First-principles data

formula; case; method; remark; result
amorphous oxide with a metal composition of In:Ga:Zn = 5:1:6; "Zn atom (bonded to 4 O; 3.64 Å from the defect) at an O vacancy (charge +2; the missing O was bonded to 2 In and 2 Zn; nearest metals Zn at 2.1 Å, In at 2.2 Å, In at 2.3 Å, Zn at 2.4 Å and Zn at 3.2 Å)"; r2SCAN; "such values missed their lab check; a learned potential made the glass"; "⁶⁷Zn quadrupole coupling C_Q (eQV_zz/h) 23.0 MHz; asymmetry ηQ of the quadrupole coupling tensor 0.88"
In-Zn-O in the amorphous phase (In:Zn at. ratio 1:3); "Zn atom (bonded to 4 O; 2.34 Å from the defect) at interstitial H (charge +1; as a hydroxyl; nearest metals Zn at 2.3 Å, Zn at 2.5 Å, In at 2.8 Å, In at 2.8 Å and In at 3.0 Å)"; r2SCAN; "such values missed their lab check; a learned potential made the glass; includes a lasting rearrangement of the glass; the sign means little, as η is near 1"; "⁶⁷Zn quadrupole coupling C_Q (eQV_zz/h) 11.3 MHz; asymmetry ηQ of the quadrupole coupling tensor 0.90"
Ga-Zn-O in the amorphous phase (Ga:Zn at. ratio 1:5); Zn atom (bonded to 4 O at 1.90 to 2.20 Å), melt-quench model no. 7, without defects; r2SCAN with semicore states; "such values missed their lab check; a learned potential made the glass"; ⁶⁷Zn quadrupole coupling C_Q (eQV_zz/h) -34.3 MHz
amorphous oxide with a metal composition of In:Ga:Zn = 1:4:1; "Zn atom (bonded to 4 O; 3.64 Å from the defect) at an O vacancy (charge +2; the missing O was bonded to 2 Ga and 1 Zn; nearest metals Zn at 2.0 Å, Ga at 2.4 Å, Ga at 3.0 Å, Zn at 3.5 Å and In at 3.6 Å)"; LAK on r2SCAN geometries; "such values missed their lab check; a learned potential made the glass"; ⁶⁷Zn quadrupole coupling C_Q (eQV_zz/h) 40.6 MHz
Ga-Zn-O in the amorphous phase (Ga:Zn at. ratio 1:1); "Zn atom (with a share of the trapped electrons; neighbours O at 1.94 and 1.99 Å; nearest metal Zn at 2.38 Å; 1.77 Å from the defect) at an O vacancy (charge 0; the missing O was bonded to 4 Zn; nearest metals Zn at 1.8 Å, Zn at 1.8 Å, Zn at 1.9 Å, Zn at 3.0 Å and Ga at 3.3 Å)"; HSE06 on r2SCAN geometries; "such values missed their lab check; a learned potential made the glass"; "⁶⁷Zn quadrupole coupling C_Q (eQV_zz/h) 43.5 MHz; asymmetry ηQ of the quadrupole coupling tensor 0.63"
amorphous oxide with a metal composition of In:Ga:Zn = 2:1:3; "Zn atom (neighbours O at 1.98, 2.00, 2.08 and 2.14 Å; H at 1.87 Å; nearest metal In at 2.92 Å; 1.86 Å from the defect) at interstitial H (charge -1; as H on metal; nearest metals Zn at 1.9 Å, In at 1.9 Å, Zn at 2.1 Å, Zn at 2.2 Å and In at 3.4 Å)"; r2SCAN; "such values missed their lab check; a learned potential made the glass; usually not the lowest form at this charge; includes a lasting rearrangement of the glass"; "⁶⁷Zn quadrupole coupling C_Q (eQV_zz/h) -15.6 MHz; asymmetry ηQ of the quadrupole coupling tensor 0.55"
amorphous In-Ga-Zn oxide (In:Ga:Zn = 1:1:4); "Zn atom (bonded to 4 O; 3.78 Å from the defect) at an O vacancy holding two H (charge 0; as two H on metals; the missing O was bonded to 1 In, 1 Ga and 2 Zn; nearest metals Ga at 1.8 Å, Zn at 2.1 Å, In at 2.4 Å, Zn at 2.6 Å and Ga at 3.3 Å)"; r2SCAN; "such values missed their lab check; a learned potential made the glass"; "⁶⁷Zn quadrupole coupling C_Q (eQV_zz/h) 15.6 MHz; asymmetry ηQ of the quadrupole coupling tensor 0.74"
In-Zn-O in the amorphous phase (In:Zn at. ratio 1:5); "Zn atom (bonded to 4 O; 3.90 Å from the defect) at an O vacancy holding one H (charge -1; as H on metal; the missing O was bonded to 1 In and 3 Zn; nearest metals Zn at 1.6 Å, Zn at 1.9 Å, In at 2.1 Å, Zn at 2.5 Å and Zn at 3.1 Å)"; LAK on r2SCAN geometries; "such values missed their lab check; a learned potential made the glass; it may ionize in a larger cell; metals trap two of the electrons, and in HSE06 such forms are almost never as stable as charge +1"; ⁶⁷Zn quadrupole coupling C_Q (eQV_zz/h) 24.3 MHz
amorphous phase of InGaZnO4 (3 K/ps quench); "Zn atom (bonded to 4 O; 2.42 Å from the defect) (the higher in coupling of 2 such) at interstitial H (charge +1; as a hydroxyl; nearest metals Ga at 2.2 Å, Zn at 2.4 Å, Zn at 2.4 Å, Zn at 2.5 Å and In at 2.7 Å)"; LAK on r2SCAN geometries; "such values missed their lab check; a learned potential made the glass; the sign means little, as η is near 1"; ⁶⁷Zn quadrupole coupling C_Q (eQV_zz/h) -9.4 MHz
Ga-Zn-O in the amorphous phase (Ga:Zn at. ratio 2:1); "Zn atom (bonded to 4 O; 3.95 Å from the defect) at interstitial H (charge -1; as H on metal; nearest metals Ga at 1.6 Å, Zn at 2.1 Å, Ga at 2.3 Å, Ga at 2.9 Å and Ga at 3.1 Å)"; LAK on r2SCAN geometries; "such values missed their lab check; a learned potential made the glass; usually not the lowest form at this charge; includes a lasting rearrangement of the glass"; ⁶⁷Zn quadrupole coupling C_Q (eQV_zz/h) 11.3 MHz
amorphous In-Zn oxide (In:Zn = 1:2); "Zn atom (bonded to 4 O; 3.13 Å from the defect) at an O vacancy holding two H (charge 0; as two H on metals; the missing O was bonded to 1 In and 3 Zn; nearest metals Zn at 1.9 Å, Zn at 2.0 Å, In at 2.1 Å, Zn at 2.7 Å and Zn at 2.9 Å)"; r2SCAN; "such values missed their lab check; a learned potential made the glass"; "⁶⁷Zn quadrupole coupling C_Q (eQV_zz/h) 13.9 MHz; asymmetry ηQ of the quadrupole coupling tensor 0.58"
Ga-Zn-O in the amorphous phase (Ga:Zn at. ratio 1:2); "Zn atom (bonded to 4 O; 2.42 Å from the defect) at interstitial H (charge +1; as a hydroxyl; nearest metals Ga at 2.4 Å, Zn at 2.4 Å, Zn at 2.5 Å, Zn at 2.9 Å and Zn at 3.0 Å)"; HSE06 on r2SCAN geometries; "such values missed their lab check; a learned potential made the glass; includes a lasting rearrangement of the glass"; ⁶⁷Zn quadrupole coupling C_Q (eQV_zz/h) -13.3 MHz
amorphous oxide with a metal composition of In:Ga:Zn = 1:1:2; "Zn atom (bonded to 5 O; 3.50 Å from the defect) at an O vacancy (charge +2; the missing O was bonded to 2 In and 2 Zn; nearest metals Zn at 1.8 Å, In at 2.3 Å, In at 2.3 Å, Zn at 2.8 Å and Ga at 3.3 Å)"; HSE06 on r2SCAN geometries; "such values missed their lab check; a learned potential made the glass"; ⁶⁷Zn quadrupole coupling C_Q (eQV_zz/h) -26.0 MHz
Ga-Zn-O in the amorphous phase (Ga:Zn at. ratio 5:1); Zn atom (bonded to 4 O at 1.92 to 2.00 Å), melt-quench model no. 5, without defects; r2SCAN with semicore states; "such values missed their lab check; a learned potential made the glass; the sign means little, as η is near 1"; ⁶⁷Zn quadrupole coupling C_Q (eQV_zz/h) -14.1 MHz
In-Zn-O in the amorphous phase (In:Zn at. ratio 2:1); "Zn atom (bonded to 4 O; 2.64 Å from the defect) at two interstitial H from a split H2 (charge 0; as one H on metal and a hydroxyl; the metals nearest to either H are Zn at 1.6 Å, Zn at 2.4 Å, In at 2.5 Å, Zn at 2.6 Å and In at 2.7 Å)"; LAK on r2SCAN geometries; "such values missed their lab check; a learned potential made the glass"; ⁶⁷Zn quadrupole coupling C_Q (eQV_zz/h) 42.4 MHz
amorphous oxide with a metal composition of In:Ga:Zn = 1:3:6; "Zn atom (bonded to 4 O; 2.99 Å from the defect) at interstitial H (charge -1; as a hydroxyl; nearest metals Zn at 2.6 Å, Zn at 2.6 Å, Zn at 2.6 Å, Ga at 2.6 Å and Zn at 2.8 Å)"; r2SCAN; "such values missed their lab check; a learned potential made the glass; it may ionize in a larger cell; metals trap two of the electrons, and in HSE06 such forms are almost never as stable as charge +1; includes a lasting rearrangement of the glass"; "⁶⁷Zn quadrupole coupling C_Q (eQV_zz/h) 23.2 MHz; asymmetry ηQ of the quadrupole coupling tensor 0.50"